First-principles data

r²SCAN+rVV10 predicts that tetragonal K₄Ag₃Br₁₀ (I4/mmm) has an abs. cross section per particle volume (small sphere in water, 400–700 nm) of 11 μm²/μm³ and an abs. cross section per particle volume (small sphere in water, 700–1350 nm) of 36 μm²/μm³.